DFT results

α-cristobalite SiO2(101) surface with 4.9 single silanol groups per nm², band of the rock of CH3 bonded to Si (the lower in wavenumber of 2 such; one mode per cell) at the reacting site after the step O-H* + SiMe2(NMe2)2 → O-SiMe2(NMe2)* + HNMe2, supercell cross-section 1.6 nm² by DFT-PBEsol (remark: not checked against measurements; the product may have lower forms) → IIR per cell (E ⊥ surface) 1.4 km/mol